Calculated properties

BaSr3Bi4O12 (P1), p-type carriers by HSE06 + spin-orbit coupling → Seebeck coefficient at 300 K (doping 1e+18 per cm³) 601 μV/K, Seebeck coefficient at 300 K (doping 1e+19 per cm³) 404 μV/K, Seebeck coefficient at 300 K (doping 1e+20 per cm³) 216 μV/K, Seebeck coefficient at 300 K (doping 1e+21 per cm³) 77 μV/K